Relaxed structures from a DFT study of Ru(PhEt)(chd) adsorbed on Ru(10-15) precovered with 1.2 PhEt per nm²

They can include metastable forms and reference structures, such as a clean host or a free molecule. Learned potentials proposed many of the starting structures, and made any amorphous part.

A slab (C30H38Ru101), relaxed in rev-vdW-DF2 with the first 50 atoms held:
169
Lattice="14.2115 0 0 -6.4626 11.9131 0 0 0 25" pbc="T T F"
Ru 7.378 0.919 6
Ru 6.086 3.301 6
Ru 4.793 5.684 6
Ru 3.501 8.067 6
Ru 2.208 10.449 6
Ru 0.273 0.148 6.134
Ru -1.02 2.53 6.134
Ru -2.312 4.913 6.134
Ru -3.605 7.296 6.134
Ru -4.897 9.678 6.134
Ru 4.793 1.058 6.803
Ru 3.501 3.441 6.803
Ru 2.208 5.824 6.803
Ru 0.916 8.206 6.803
Ru -0.377 10.589 6.803
Ru 11.899 0.287 6.937
Ru 10.607 2.67 6.937
Ru 9.314 5.053 6.937
Ru 8.022 7.435 6.937
Ru 6.729 9.818 6.937
Ru 2.208 1.198 7.607
Ru 0.916 3.581 7.607
Ru -0.377 5.963 7.607
Ru -1.669 8.346 7.607
Ru -2.962 10.729 7.607
Ru 9.314 0.427 7.741
Ru 8.022 2.81 7.741
Ru 6.729 5.192 7.741
Ru 5.437 7.575 7.741
Ru 4.144 9.957 7.741
Ru -0.377 1.338 8.411
Ru -1.669 3.72 8.411
Ru -2.962 6.103 8.411
Ru -4.254 8.485 8.411
Ru -5.547 10.868 8.411
Ru 6.729 0.567 8.544
Ru 5.437 2.949 8.544
Ru 4.144 5.332 8.544
Ru 2.852 7.714 8.544
Ru 1.559 10.097 8.544
Ru 11.25 1.477 9.214
Ru 9.957 3.86 9.214
Ru 8.665 6.242 9.214
Ru 7.372 8.625 9.214
Ru 6.08 11.008 9.214
Ru 4.144 0.706 9.348
Ru 2.852 3.089 9.348
Ru 1.559 5.471 9.348
Ru 0.267 7.854 9.348
Ru -1.026 10.237 9.348
Ru 8.673 1.624 10.027
Ru 7.373 3.99 10.012
Ru 6.085 6.386 10.031
Ru 4.787 8.763 10.028
Ru 3.5 11.145 10.004
Ru 1.565 0.852 10.13
Ru 0.286 3.229 10.132
Ru -1.016 5.614 10.133
Ru -2.319 7.99 10.114
Ru -3.597 10.384 10.127
Ru 6.084 1.767 10.776
Ru 4.802 4.146 10.769
Ru 3.492 6.525 10.79
Ru 2.208 8.906 10.761
Ru 0.915 11.288 10.775
Ru 13.186 0.996 10.94
Ru 10.591 5.742 10.934
Ru 8.002 10.511 10.949
Ru 11.892 3.362 10.959
Ru 9.296 8.125 10.951
Ru 3.468 1.886 11.622
Ru 2.176 4.265 11.649
Ru 0.872 6.635 11.61
Ru -0.422 9.025 11.629
Ru -1.71 11.424 11.638
Ru 10.574 1.103 11.724
Ru 9.333 3.442 11.729
Ru 7.974 5.92 11.744
Ru 6.704 8.264 11.718
Ru 5.418 10.635 11.714
Ru -0.394 4.444 12.326
Ru -1.686 6.781 12.317
Ru -2.973 9.202 12.312
Ru -4.266 11.521 12.328
Ru 0.92 2.027 12.367
Ru 2.801 10.797 12.447
Ru 7.988 1.199 12.47
Ru 5.377 5.999 12.476
Ru 6.71 3.625 12.627
Ru 4.093 8.407 12.566
Ru 11.24 4.592 13.107
Ru 8.757 9.336 13.117
Ru 7.412 11.709 13.142
Ru 12.591 2.255 13.168
Ru 9.968 6.973 13.172
Ru 0.266 10.927 13.184
Ru 5.423 1.317 13.327
Ru 4.13 3.787 13.29
Ru 2.852 6.128 13.299
Ru 1.455 8.606 13.255
Ru 8.74 4.716 13.854
C 6.842 3.329 14.77
C 4.449 8.1 14.789
C 3.681 9.294 14.774
H 4.204 10.252 14.794
C 0.474 1.542 14.881
H 1.515 1.892 14.875
H 7.29 7.082 14.947
H 5.532 8.176 14.887
H 11.003 0.398 15.034
C 6.796 1.869 15.014
H 0.745 4.251 14.982
C 12.047 0.717 15.063
C -0.548 2.55 15.123
C 5.628 4.084 15.084
C 9.208 8.08 15.056
C 0.231 0.155 15.195
H 7.76 1.365 15.159
C 3.795 6.847 15.159
C -3.69 7.473 15.175
H -2.787 8.086 15.225
H -4.961 9.194 15.2
C 2.274 9.281 15.15
H -2.519 10.85 15.232
C 6.617 11.629 15.188
C 4.396 1.973 15.338
C 12.319 2.097 15.31
H 7.758 3.787 15.265
H 5.782 5.131 15.335
C 10.601 6.048 15.325
C 4.413 3.427 15.401
H -2.608 5.609 15.415
C 2.382 6.82 15.361
C 1.595 8.035 15.372
C 5.609 1.215 15.477
H -0.89 4.632 15.522
H 1.851 10.212 15.536
H 6.354 10.616 15.499
H 3.457 1.474 15.581
C -0.081 3.893 15.626
H -0.392 8.808 15.625
H -5.419 11.441 15.563
H 11.541 2.761 15.695
H 4.393 6.089 15.653
H -0.265 7.055 15.743
C 8.013 7.394 15.722
H -0.033 11.171 15.705
C 9.448 5.294 15.794
H 1.941 5.943 15.846
H 3.614 3.951 15.937
C 0.234 7.997 16.03
C -2.128 11.03 16.249
C -0.809 11.799 16.194
H 9.721 4.372 16.333
H 7.494 8.115 16.379
C 8.437 6.165 16.541
H -1.985 10.058 16.743
H 7.547 5.584 16.834
H -2.889 11.577 16.826
C 0.378 3.815 17.09
H 6.021 0.063 17.225
H 1.23 3.125 17.203
H 0.688 4.803 17.463
H 8.912 6.51 17.481
C 0.321 8.11 17.559
H -0.435 3.45 17.737
H 0.762 9.072 17.858
H 0.948 7.31 17.981
H -0.678 8.034 18.016

A slab (C30H38Ru101), relaxed in rev-vdW-DF2 with the first 50 atoms held:
169
Lattice="14.2115 0 0 -6.4626 11.9131 0 0 0 25" pbc="T T F"
Ru 7.378 0.919 6
Ru 6.086 3.301 6
Ru 4.793 5.684 6
Ru 3.501 8.067 6
Ru 2.208 10.449 6
Ru 0.273 0.148 6.134
Ru -1.02 2.53 6.134
Ru -2.312 4.913 6.134
Ru -3.605 7.296 6.134
Ru -4.897 9.678 6.134
Ru 4.793 1.058 6.803
Ru 3.501 3.441 6.803
Ru 2.208 5.824 6.803
Ru 0.916 8.206 6.803
Ru -0.377 10.589 6.803
Ru 11.899 0.287 6.937
Ru 10.607 2.67 6.937
Ru 9.314 5.053 6.937
Ru 8.022 7.435 6.937
Ru 6.729 9.818 6.937
Ru 2.208 1.198 7.607
Ru 0.916 3.581 7.607
Ru -0.377 5.963 7.607
Ru -1.669 8.346 7.607
Ru -2.962 10.729 7.607
Ru 9.314 0.427 7.741
Ru 8.022 2.81 7.741
Ru 6.729 5.192 7.741
Ru 5.437 7.575 7.741
Ru 4.144 9.957 7.741
Ru -0.377 1.338 8.411
Ru -1.669 3.72 8.411
Ru -2.962 6.103 8.411
Ru -4.254 8.485 8.411
Ru -5.547 10.868 8.411
Ru 6.729 0.567 8.544
Ru 5.437 2.949 8.544
Ru 4.144 5.332 8.544
Ru 2.852 7.714 8.544
Ru 1.559 10.097 8.544
Ru 11.25 1.477 9.214
Ru 9.957 3.86 9.214
Ru 8.665 6.242 9.214
Ru 7.372 8.625 9.214
Ru 6.08 11.008 9.214
Ru 4.144 0.706 9.348
Ru 2.852 3.089 9.348
Ru 1.559 5.471 9.348
Ru 0.267 7.854 9.348
Ru -1.026 10.237 9.348
Ru 8.671 1.623 10.024
Ru 7.374 3.99 10.002
Ru 6.086 6.386 10.025
Ru 4.788 8.762 10.013
Ru 3.496 11.142 10.007
Ru 1.563 0.857 10.133
Ru 0.279 3.231 10.126
Ru -1.012 5.618 10.136
Ru -2.316 7.993 10.115
Ru -3.594 10.385 10.13
Ru 6.081 1.767 10.777
Ru 4.797 4.139 10.777
Ru 3.488 6.507 10.785
Ru 2.207 8.91 10.764
Ru 0.92 11.286 10.783
Ru 13.188 0.983 10.93
Ru 11.887 3.372 10.939
Ru 10.592 5.745 10.923
Ru 9.302 8.13 10.948
Ru 8.005 10.509 10.943
Ru 3.458 1.89 11.629
Ru 0.865 6.655 11.626
Ru -0.406 9.022 11.638
Ru -1.714 11.428 11.639
Ru 10.567 1.09 11.74
Ru 9.325 3.446 11.734
Ru 2.176 4.263 11.653
Ru 7.973 5.928 11.734
Ru 6.713 8.275 11.71
Ru 5.419 10.641 11.706
Ru -0.402 4.444 12.334
Ru -1.69 6.785 12.318
Ru -2.967 9.209 12.312
Ru -4.271 11.524 12.333
Ru 0.878 2.01 12.414
Ru 7.993 1.204 12.472
Ru 5.39 6 12.471
Ru 4.132 8.403 12.537
Ru 2.784 10.791 12.472
Ru 6.699 3.637 12.599
Ru 12.514 2.231 13.121
Ru 11.225 4.606 13.095
Ru 8.758 9.34 13.117
Ru 7.404 11.719 13.148
Ru 9.971 6.976 13.159
Ru 0.246 10.925 13.195
Ru 5.439 1.328 13.324
Ru 4.144 3.818 13.306
Ru 2.823 6.158 13.259
Ru 1.498 8.587 13.295
Ru 8.71 4.73 13.851
C 4.257 9.16 14.623
H 5.065 9.893 14.633
C 0.725 1.883 14.688
C 6.777 3.451 14.744
C 4.566 7.776 14.748
H 5.615 7.494 14.841
C 6.916 1.991 14.925
H 1.757 2.201 14.877
C -0.3 2.904 14.854
H 0.021 3.952 14.895
C 2.907 9.607 14.926
H 7.946 1.605 14.979
H -0.528 6.559 15.027
H 7.381 7.071 14.976
C 0.37 0.509 15.106
C 5.475 4.04 15.117
C -3.613 7.41 15.148
C 9.298 8.046 15.055
H 2.764 10.672 15.137
C 13.193 0.173 15.225
C 12.18 1.207 15.157
C 3.56 6.816 15.167
H -2.693 7.998 15.192
H -4.843 9.155 15.177
C 12.578 2.576 15.25
H 7.629 3.999 15.274
C 10.635 5.979 15.286
H -1.969 10.591 15.311
H 11.14 0.942 15.358
C 5.867 1.167 15.439
C 4.554 1.743 15.377
C 4.37 3.188 15.398
H -2.584 5.514 15.351
C 2.207 7.269 15.393
C 1.924 8.682 15.402
H 0.51 11.245 15.418
H 5.495 5.065 15.485
H -4.133 11.583 15.454
H 11.887 3.341 15.611
H 3.705 1.125 15.665
H 3.885 5.95 15.748
C 8.104 7.39 15.744
H 6.47 11.138 15.709
H 1.52 5.293 15.821
C 9.472 5.263 15.786
H 3.49 3.59 15.915
H 1.059 9.048 15.959
C -5.103 11.678 15.971
C -0.19 6.587 16.079
H -5.475 10.656 16.137
C -0.274 11.74 16.055
C 1.306 6.321 16.16
H 9.723 4.319 16.298
C -1.448 10.789 16.263
H 7.592 8.129 16.389
H -0.463 7.568 16.495
C 8.515 6.162 16.567
H -0.743 5.827 16.652
H -1.097 9.827 16.663
H 7.616 5.609 16.889
H 6.703 0.002 17.021
H -2.17 11.201 16.983
H 1.926 1.47 17.234
H 1.627 6.361 17.222
C 1.527 0.449 17.337
H 9.029 6.5 17.489
H 0.556 0.523 17.85
H -4.251 11.793 17.984

A slab (C30H38Ru101), relaxed in rev-vdW-DF2 with the first 50 atoms held:
169
Lattice="14.2115 0 0 -6.4626 11.9131 0 0 0 25" pbc="T T F"
Ru 7.378 0.919 6
Ru 6.086 3.301 6
Ru 4.793 5.684 6
Ru 3.501 8.067 6
Ru 2.208 10.449 6
Ru 0.273 0.148 6.134
Ru -1.02 2.53 6.134
Ru -2.312 4.913 6.134
Ru -3.605 7.296 6.134
Ru -4.897 9.678 6.134
Ru 4.793 1.058 6.803
Ru 3.501 3.441 6.803
Ru 2.208 5.824 6.803
Ru 0.916 8.206 6.803
Ru -0.377 10.589 6.803
Ru 11.899 0.287 6.937
Ru 10.607 2.67 6.937
Ru 9.314 5.053 6.937
Ru 8.022 7.435 6.937
Ru 6.729 9.818 6.937
Ru 2.208 1.198 7.607
Ru 0.916 3.581 7.607
Ru -0.377 5.963 7.607
Ru -1.669 8.346 7.607
Ru -2.962 10.729 7.607
Ru 9.314 0.427 7.741
Ru 8.022 2.81 7.741
Ru 6.729 5.192 7.741
Ru 5.437 7.575 7.741
Ru 4.144 9.957 7.741
Ru -0.377 1.338 8.411
Ru -1.669 3.72 8.411
Ru -2.962 6.103 8.411
Ru -4.254 8.485 8.411
Ru -5.547 10.868 8.411
Ru 6.729 0.567 8.544
Ru 5.437 2.949 8.544
Ru 4.144 5.332 8.544
Ru 2.852 7.714 8.544
Ru 1.559 10.097 8.544
Ru 11.25 1.477 9.214
Ru 9.957 3.86 9.214
Ru 8.665 6.242 9.214
Ru 7.372 8.625 9.214
Ru 6.08 11.008 9.214
Ru 4.144 0.706 9.348
Ru 2.852 3.089 9.348
Ru 1.559 5.471 9.348
Ru 0.267 7.854 9.348
Ru -1.026 10.237 9.348
Ru 8.671 1.624 10.026
Ru 7.374 3.99 10.012
Ru 6.085 6.387 10.029
Ru 4.787 8.762 10.025
Ru 3.498 11.146 9.998
Ru 1.564 0.851 10.127
Ru 0.285 3.228 10.129
Ru -1.014 5.616 10.135
Ru -2.319 7.99 10.115
Ru -3.593 10.384 10.128
Ru 6.08 1.769 10.778
Ru 4.803 4.148 10.77
Ru 3.491 6.523 10.789
Ru 2.206 8.905 10.76
Ru 0.914 11.288 10.775
Ru 13.178 0.992 10.936
Ru 10.592 5.744 10.934
Ru 9.299 8.126 10.948
Ru 8.009 10.509 10.936
Ru 11.89 3.368 10.95
Ru 3.465 1.89 11.625
Ru 0.874 6.634 11.614
Ru -0.422 9.023 11.631
Ru -1.708 11.424 11.64
Ru 10.575 1.1 11.728
Ru 9.336 3.439 11.728
Ru 2.182 4.262 11.656
Ru 7.976 5.92 11.744
Ru 6.705 8.267 11.717
Ru 5.408 10.64 11.713
Ru -0.398 4.436 12.325
Ru -1.685 6.779 12.319
Ru -2.972 9.204 12.313
Ru -4.269 11.518 12.327
Ru 0.879 2.01 12.409
Ru 2.804 10.799 12.443
Ru 7.988 1.199 12.471
Ru 5.38 6.003 12.474
Ru 6.715 3.63 12.626
Ru 4.097 8.411 12.559
Ru 11.239 4.596 13.107
Ru 8.753 9.329 13.113
Ru 7.406 11.672 13.127
Ru 12.57 2.248 13.153
Ru 9.968 6.974 13.172
Ru 0.265 10.923 13.184
Ru 5.426 1.316 13.331
Ru 4.142 3.794 13.289
Ru 2.863 6.131 13.303
Ru 1.46 8.606 13.255
Ru 8.744 4.724 13.855
C 0.807 1.898 14.673
H 1.767 2.4 14.838
C 6.881 3.322 14.763
C 4.488 8.131 14.768
C 3.71 9.319 14.753
H 4.228 10.281 14.763
H 0.595 4.607 14.926
H 7.287 7.088 14.939
H 5.57 8.221 14.858
C 0.765 0.462 14.955
C 6.839 1.861 14.994
C -0.38 2.693 15.02
H 7.807 1.358 15.124
C 5.669 4.073 15.084
C 3.847 6.874 15.145
C 9.195 8.101 15.053
C 2.305 9.295 15.137
C 12.543 0.603 15.177
C -3.701 7.498 15.174
H -2.8 8.115 15.223
H -4.976 9.215 15.201
H -4.754 11.863 15.162
H 11.581 0.115 15.338
C 4.443 1.957 15.345
C 12.6 2.031 15.302
H 7.798 3.776 15.263
H 5.819 5.12 15.339
C 10.595 6.075 15.327
H -2.441 10.811 15.26
C 7.28 11.733 15.278
C 4.456 3.413 15.396
H -2.614 5.643 15.421
C 2.439 6.836 15.371
C 1.641 8.044 15.374
C 5.66 1.205 15.475
H 1.879 10.223 15.524
H 3.508 1.46 15.605
C -0.121 4.07 15.576
H -1.051 4.657 15.567
H 4.459 6.119 15.629
H -0.353 8.798 15.632
C 8.003 7.407 15.717
H 7.248 10.731 15.712
H 0.036 11.168 15.702
H 11.77 2.574 15.767
C 9.446 5.315 15.795
H -0.206 7.05 15.787
H 3.659 3.939 15.934
H 2.019 5.963 15.879
C 0.287 8.003 16.047
C -0.739 11.792 16.197
H 9.727 4.396 16.337
C -2.049 11.012 16.272
H 7.474 8.125 16.37
C 8.431 6.182 16.54
H 7.543 5.599 16.835
H -1.895 10.049 16.78
H -2.813 11.56 16.844
H 1.382 3.453 17.049
C 0.418 3.985 17.013
H 6.102 0.064 17.222
H 0.564 4.987 17.443
H 8.904 6.532 17.48
C 0.389 8.152 17.572
H -0.287 3.44 17.66
H 0.815 9.13 17.844
H 1.038 7.376 18.005
H -0.602 8.068 18.044

A slab (C30H38Ru101), relaxed in rev-vdW-DF2 with the first 50 atoms held:
169
Lattice="14.2115 0 0 -6.4626 11.9131 0 0 0 25" pbc="T T F"
Ru 7.378 0.919 6
Ru 6.086 3.301 6
Ru 4.793 5.684 6
Ru 3.501 8.067 6
Ru 2.208 10.449 6
Ru 0.273 0.148 6.134
Ru -1.02 2.53 6.134
Ru -2.312 4.913 6.134
Ru -3.605 7.296 6.134
Ru -4.897 9.678 6.134
Ru 4.793 1.058 6.803
Ru 3.501 3.441 6.803
Ru 2.208 5.824 6.803
Ru 0.916 8.206 6.803
Ru -0.377 10.589 6.803
Ru 11.899 0.287 6.937
Ru 10.607 2.67 6.937
Ru 9.314 5.053 6.937
Ru 8.022 7.435 6.937
Ru 6.729 9.818 6.937
Ru 2.208 1.198 7.607
Ru 0.916 3.581 7.607
Ru -0.377 5.963 7.607
Ru -1.669 8.346 7.607
Ru -2.962 10.729 7.607
Ru 9.314 0.427 7.741
Ru 8.022 2.81 7.741
Ru 6.729 5.192 7.741
Ru 5.437 7.575 7.741
Ru 4.144 9.957 7.741
Ru -0.377 1.338 8.411
Ru -1.669 3.72 8.411
Ru -2.962 6.103 8.411
Ru -4.254 8.485 8.411
Ru -5.547 10.868 8.411
Ru 6.729 0.567 8.544
Ru 5.437 2.949 8.544
Ru 4.144 5.332 8.544
Ru 2.852 7.714 8.544
Ru 1.559 10.097 8.544
Ru 11.25 1.477 9.214
Ru 9.957 3.86 9.214
Ru 8.665 6.242 9.214
Ru 7.372 8.625 9.214
Ru 6.08 11.008 9.214
Ru 4.144 0.706 9.348
Ru 2.852 3.089 9.348
Ru 1.559 5.471 9.348
Ru 0.267 7.854 9.348
Ru -1.026 10.237 9.348
Ru 8.671 1.617 10.008
Ru 7.384 4.01 10.018
Ru 6.08 6.379 10.001
Ru 4.794 8.768 10.014
Ru 3.493 11.149 10.04
Ru 1.572 0.857 10.117
Ru 0.273 3.23 10.109
Ru -1.019 5.607 10.12
Ru -2.318 7.995 10.133
Ru -3.597 10.375 10.124
Ru 6.083 1.759 10.786
Ru 4.807 4.153 10.776
Ru 3.514 6.525 10.773
Ru 2.203 8.911 10.778
Ru 0.914 11.289 10.778
Ru 11.897 3.363 10.95
Ru 9.305 8.139 10.92
Ru 8.01 10.494 10.944
Ru 13.168 0.988 10.959
Ru 10.594 5.739 10.964
Ru 3.494 1.902 11.637
Ru 2.185 4.258 11.614
Ru 0.865 6.649 11.615
Ru -0.437 9.025 11.6
Ru -1.7 11.421 11.642
Ru 10.583 1.108 11.719
Ru 9.28 3.498 11.716
Ru 5.415 10.644 11.723
Ru 8.024 5.838 11.752
Ru 6.676 8.315 11.771
Ru 0.898 2.017 12.311
Ru -0.369 4.418 12.313
Ru -1.657 6.765 12.316
Ru -2.984 9.195 12.34
Ru -4.284 11.61 12.297
Ru 4.096 8.409 12.45
Ru 7.965 1.267 12.45
Ru 6.694 3.597 12.478
Ru 5.384 6.025 12.612
Ru 2.803 10.758 12.593
Ru 7.457 11.748 13.076
Ru 5.462 1.425 13.214
Ru 12.625 2.181 13.183
Ru 11.328 4.587 13.153
Ru 2.823 6.143 13.18
Ru 10.013 6.959 13.169
Ru 8.677 9.399 13.195
Ru 4.151 3.75 13.312
Ru 1.529 8.43 13.27
Ru 0.205 10.999 13.29
Ru 7.484 7.057 13.88
H 9.758 2.115 14.678
H -2.953 10.293 14.71
H 7.019 4.184 14.754
C 4.91 6.306 14.781
C -3.736 9.528 14.769
C 3.186 9.996 14.844
C 2.582 11.284 14.819
H 9.697 0.233 14.934
H 2.768 0.556 14.879
C 10.726 2.569 14.894
C -3.296 8.142 14.896
H 4.277 9.93 14.909
C 3.873 5.27 14.986
H 0.377 5.42 15.022
H 4.552 7.325 14.968
H -2.218 7.966 14.97
C 10.738 3.982 15.127
C 11.852 1.74 15.17
H 1.134 3.829 15.172
C 2.397 8.828 15.204
C -5.041 9.934 15.227
C 1.173 11.459 15.194
H -6.138 11.812 15.154
C -1.004 3.799 15.293
C -2.188 4.613 15.262
H 2.848 5.622 15.284
H 11.732 0.672 15.361
H 7.608 1.693 15.356
C -1.095 2.385 15.366
H 9.8 4.474 15.387
C 6.266 6.139 15.36
C 10.005 7.168 15.397
C 0.978 8.966 15.35
C 0.375 10.279 15.364
C 4.275 3.957 15.452
C 8.215 8.883 15.477
C 0.32 4.459 15.568
H -2.08 5.639 15.614
H -0.22 1.823 15.688
C 6.688 4.709 15.68
C 8.637 7.518 15.696
H 2.903 7.978 15.662
H 3.457 3.333 15.842
H 0.41 8.133 15.777
H -0.612 10.385 15.831
C -5.333 11.32 15.771
C 2.32 0.351 15.869
C 7.259 0.811 15.926
H 10.398 6.291 15.903
H 7.247 9.194 15.885
H 6.155 0.881 15.954
H 2.01 1.321 16.288
C 5.538 3.899 16.289
H 6.342 6.773 16.265
H 5.849 2.858 16.44
H 7.561 4.711 16.357
H 8.176 6.965 16.516
H -3.362 11.848 16.527
H -5.799 11.203 16.768
C 0.518 4.704 17.074
H 8.924 0.814 17.337
H 5.303 4.309 17.294
H 1.488 5.19 17.264
C 7.823 0.852 17.352
H -0.273 5.352 17.48
H 0.496 3.756 17.634
H 7.526 1.777 17.87
H 1 11.909 17.943

A slab (C30H38Ru101), relaxed in rev-vdW-DF2 with the first 50 atoms held:
169
Lattice="14.2115 0 0 -6.4626 11.9131 0 0 0 25" pbc="T T F"
Ru 7.378 0.919 6
Ru 6.086 3.301 6
Ru 4.793 5.684 6
Ru 3.501 8.067 6
Ru 2.208 10.449 6
Ru 0.273 0.148 6.134
Ru -1.02 2.53 6.134
Ru -2.312 4.913 6.134
Ru -3.605 7.296 6.134
Ru -4.897 9.678 6.134
Ru 4.793 1.058 6.803
Ru 3.501 3.441 6.803
Ru 2.208 5.824 6.803
Ru 0.916 8.206 6.803
Ru -0.377 10.589 6.803
Ru 11.899 0.287 6.937
Ru 10.607 2.67 6.937
Ru 9.314 5.053 6.937
Ru 8.022 7.435 6.937
Ru 6.729 9.818 6.937
Ru 2.208 1.198 7.607
Ru 0.916 3.581 7.607
Ru -0.377 5.963 7.607
Ru -1.669 8.346 7.607
Ru -2.962 10.729 7.607
Ru 9.314 0.427 7.741
Ru 8.022 2.81 7.741
Ru 6.729 5.192 7.741
Ru 5.437 7.575 7.741
Ru 4.144 9.957 7.741
Ru -0.377 1.338 8.411
Ru -1.669 3.72 8.411
Ru -2.962 6.103 8.411
Ru -4.254 8.485 8.411
Ru -5.547 10.868 8.411
Ru 6.729 0.567 8.544
Ru 5.437 2.949 8.544
Ru 4.144 5.332 8.544
Ru 2.852 7.714 8.544
Ru 1.559 10.097 8.544
Ru 11.25 1.477 9.214
Ru 9.957 3.86 9.214
Ru 8.665 6.242 9.214
Ru 7.372 8.625 9.214
Ru 6.08 11.008 9.214
Ru 4.144 0.706 9.348
Ru 2.852 3.089 9.348
Ru 1.559 5.471 9.348
Ru 0.267 7.854 9.348
Ru -1.026 10.237 9.348
Ru 8.671 1.622 10.025
Ru 7.373 3.994 10.001
Ru 6.085 6.386 10.025
Ru 4.787 8.76 10.017
Ru 3.496 11.143 10.008
Ru 1.565 0.856 10.132
Ru 0.278 3.233 10.12
Ru -1.012 5.617 10.135
Ru -2.31 7.993 10.116
Ru -3.596 10.388 10.13
Ru 6.083 1.768 10.777
Ru 4.801 4.139 10.779
Ru 3.492 6.508 10.784
Ru 2.209 8.909 10.764
Ru 0.916 11.286 10.781
Ru 13.179 0.987 10.922
Ru 11.885 3.37 10.943
Ru 10.597 5.741 10.925
Ru 9.305 8.138 10.937
Ru 8.002 10.499 10.939
Ru 3.463 1.891 11.626
Ru 2.18 4.266 11.649
Ru 0.864 6.653 11.625
Ru -0.406 9.019 11.64
Ru -1.711 11.429 11.639
Ru 10.579 1.095 11.743
Ru 9.318 3.447 11.735
Ru 7.981 5.925 11.736
Ru 6.726 8.281 11.706
Ru 5.413 10.639 11.713
Ru -0.405 4.441 12.335
Ru -1.694 6.78 12.324
Ru -2.97 9.213 12.312
Ru -4.284 11.515 12.334
Ru 0.879 2.009 12.392
Ru 7.994 1.203 12.471
Ru 5.395 5.999 12.476
Ru 4.114 8.398 12.54
Ru 2.781 10.789 12.467
Ru 6.712 3.647 12.609
Ru 12.524 2.226 13.124
Ru 11.218 4.592 13.091
Ru 9.991 6.94 13.128
Ru 7.385 11.727 13.129
Ru 8.814 9.335 13.161
Ru 0.251 10.928 13.195
Ru 5.446 1.337 13.322
Ru 4.149 3.819 13.303
Ru 2.804 6.146 13.262
Ru 1.497 8.588 13.303
Ru 8.688 4.852 13.883
C 0.94 1.926 14.633
H 7.267 7.482 14.694
C 4.207 9.025 14.669
H 5.042 9.728 14.711
H 1.978 2.23 14.78
C -0.071 2.947 14.774
C 6.758 3.463 14.761
H 0.252 3.995 14.771
C 4.46 7.629 14.795
C 6.896 2.002 14.95
H -0.608 6.365 14.946
H 5.493 7.296 14.873
C 0.561 0.554 14.992
H 7.924 1.614 15.012
C 2.866 9.51 14.97
H 10.582 0.159 15.056
C 5.45 4.044 15.127
C 13.401 0.231 15.248
C 12.385 1.276 15.249
C -1.395 2.643 15.221
C 3.431 6.711 15.228
C -3.99 7.991 15.164
H -3.07 8.581 15.194
C 8.949 8.699 15.239
H 2.744 10.576 15.18
H 7.609 4.023 15.281
C 10.338 6.58 15.337
H -2.063 10.676 15.3
C 5.84 1.177 15.447
C 4.526 1.747 15.372
C 4.346 3.192 15.399
C 2.093 7.2 15.442
C 1.851 8.618 15.432
H 0.449 11.231 15.427
H -5.116 11.801 15.353
H 10.345 1.836 15.518
H 5.46 5.069 15.496
H -2.864 6.183 15.467
H 3.674 1.125 15.649
H 12.16 3.438 15.591
C 7.746 7.838 15.624
C 10.983 0.954 15.705
H 6.696 11.19 15.727
H 3.728 5.823 15.789
C 9.207 5.755 15.774
H -5.196 9.668 15.762
H 3.461 3.591 15.91
H 1.414 5.249 15.982
C -0.337 6.517 16.007
H 0.984 9.011 15.969
C -0.327 11.743 16.061
C 1.156 6.296 16.213
H 7.005 8.451 16.162
H -0.652 7.534 16.286
C -1.53 10.825 16.254
H 9.53 4.904 16.401
C 8.115 6.591 16.445
H -0.913 5.812 16.626
H 7.208 5.993 16.638
H -1.21 9.839 16.623
H -2.236 11.239 16.99
H 0.184 11.903 17.031
C 10.896 0.54 17.18
H 1.397 6.435 17.287
H 8.492 6.914 17.437
H 5.015 11.54 17.379
H 9.852 0.338 17.466
H 11.281 1.334 17.838
